DFT results

| compound | symmetry | system | method | remark | workfunction [eV] |
|---|---|---|---|---|---|
| hexagonal Li2 Nb1 Se4 V1 (112̄0) surface | P6̄m2 | d_slab = 5.1 Å | PBEsol | - | 4.63 |
| CrTi2MoN4 | P3m1 | (11-20) surface, 7.0 Å film | r2SCAN | - | 3.74 |
| Hf2 S4 Te2 V1 | - | neutral v_S center (next to 1 Hf and 2 V) in a sheet, 27 atoms/cell | r²SCAN+D3(BJ) | - | 5.34 |
| CaPtAl2 | - | (11-20) film, about 9 Å thick (on the ordered crystal's own axes), with In for the outermost Al | r2SCAN | - | 3.81 |
| tetragonal Al4 La1 Nb2 (100) surface | I4/mmm | d_slab = 3.5 Å | r2SCAN | - | 4.38 |
| tetragonal Mo1 Pt4 (110) surface | I4/mmm | d_slab = 3.9 Å | v2-sregTM | - | 5.34 |
| Ti3Cu2Al4 | C2/m | (010) surface, 6.4 Å film | HSE06 | - | 4.52 |
| monoclinic Al1 Si2 Zr2 (010) surface | C2/c | d_slab = 7.8 Å | optB88-vdW | doubtful: the k-mesh, or the interpolation on it, may be too coarse | 3.68 |